- cristobalite-like germanium diselenide (space group I4̄2d), Ir_{Ge}: r2SCAN+rVV10 (remark: the spin is unsure) local magnetic moment on the Ir atom in charge state -2, within its PAW sphere 0.30 μ_B
- cubic ordered Mg₀.₁₂₅Zn₀.₈₇₅Se (space group F4̄3m), Ir_{Zn}, an ordered alloy, on the 4b site with 4 Se neighbours at a mean 2.47 Å: DFT-r2SCAN (remark: the spin is unsure) local magnetic moment on the Ir atom in charge state 0, within its PAW sphere 1.80 μ_B, local magnetic moment on the Ir atom in charge state -1, within its PAW sphere 1.32 μ_B